DFT results

We ran r2SCAN meta-GGA on CaNaAuGeS4 (space group C2) and found that its mean electron effective mass is 0.62 electron masses.